Simulation summary

formula  symmetry  case  functional  result
TiTa2Se4  C2/m  -  BLYP  DOS near EF (about ±0.2 eV) 0.536 states/eV per atom; spin polarisation of the electronic states near the Fermi level 39.49 %; largest local magnetic moment (spin contribution) 1.075 μ_B
Sc2MnFeIr2Al2  P-4m2  -  SCAN+rVV10  DOS near EF (about ±0.2 eV) 0.297 states/eV per atom; spin polarisation of the electronic states near the Fermi level 5.21 %; largest local magnetic moment (spin contribution) 3.552 μ_B
TiTa2Al2  P4/mbm  -  MS-B86bl  DOS near EF (about ±0.2 eV) 0.628 states/eV per atom
NbW7  P4/mmm  +2.4% uniaxial strain along [110]  LDA  DOS near EF (about ±0.2 eV) 0.388 states/eV per atom
rock-salt CdTe  Fm-3m  -  vdW-DF3-opt2  DOS near EF (about ±0.2 eV) 0.488 states/eV per atom; average Fermi velocity 5.593 10⁵ m/s
V5RuGe2  P-4m2  -1.6% uniaxial strain along [100]  WC  DOS near EF (about ±0.2 eV) 0.558 states/eV per atom
tetragonal BaNi₃Si  P4/nmm, No. 129  on the lattice of BaAu3Si  r2SCAN  DOS near EF (about ±0.2 eV) 0.270 states/eV per atom; spin polarisation of the electronic states near the Fermi level -54.74 %; elastic modulus C11 42.98 GPa; elastic modulus C12 16.78 GPa; elastic modulus C13 5.68 GPa; elastic modulus C33 -16.14 GPa
orthorhombic Mn₂U  Imma, No. 74  -  WC  DOS near EF (about ±0.2 eV) 1.586 states/eV per atom